Calculations on a nanosheet of GeBi2S2Te2 (+3.2% uniaxial strain in its plane, at right angles to a shortest lattice vector, other dimensions held) with GGA-PBEsol (remark: without LO-TO splitting) yield a highest optical phonon frequency at Γ of 229 cm-1.
Calculations on AuCu3-type ScIn3 (Pm-3m) (-3.6% uniaxial strain along [111]) with PET-OMat-S (machine-learned potential) (remark: without LO-TO splitting) yield a highest optical phonon frequency at Γ of 193 cm-1.
Calculations on AlW7 (P2/m, #10) with PET-MAD-S 1.6 (machine-learned potential) (remark: without LO-TO splitting) yield a highest optical phonon frequency at Γ of 325 cm-1.
Calculations on ThBi (Pm-3m, #221) with PET-OMat-S (machine-learned potential) (remark: without LO-TO splitting) yield a highest optical phonon frequency at Γ of 95 cm-1.
With optB88-vdW, we obtain for NbSbF (R3m, #160) (remark: without LO-TO splitting) a highest optical phonon frequency at Γ of 409 cm-1.
Calculations on YAl3O6 (C2/m, #12) with SevenNet-l3i5 (machine-learned potential) (remark: without LO-TO splitting) yield a highest optical phonon frequency at Γ of 846 cm-1.
With PET-OMat-S (machine-learned potential), we obtain for Zr5CrN6 (Pmmm, #47) (remark: without LO-TO splitting) a highest optical phonon frequency at Γ of 558 cm-1.
Calculations on Ce3ZrO8 (C2/m, #12) (at 20 GPa) with GGA-PBEsol (remark: without LO-TO splitting) yield a highest optical phonon frequency at Γ of 639 cm-1.